DFT results

With BEEF-vdW, we obtain for ordered CdS₀.₇₅Se₀.₂₅(010) surface [C2/m] (9.6 Å thick) a work function of 5.22 eV.